## TiMo2SnS8 in C2/m
PBE results
density of states within about 0.4 eV of the Fermi energy: 0.502 states/eV per atom